When TiWCu (P4/nmm) is calculated with the bands' velocities (r2SCAN, with PBEsol's spin-orbit correction), the ω$_p$ (r2SCAN + SOC correction, if any) is 4.28 eV. We ran the bands' velocities (r2SCAN, with PBEsol's spin-orbit correction) on Hf2Al3 (Fdd2) and found that its ω$_p$ (r2SCAN + SOC correction, if any) is 3.38 eV. When PdGeTe$_4$ (P2/m) is calculated with the bands' velocities (r2SCAN, with PBEsol's spin-orbit correction), the ω$_p$ (r2SCAN + SOC correction, if any) is 5.05 eV. We ran the bands' velocities (r2SCAN, with PBEsol's spin-orbit correction) on Ti3SnO (Cmcm) and found that its ω$_p$ (r2SCAN + SOC correction, if any) is 3.22 eV.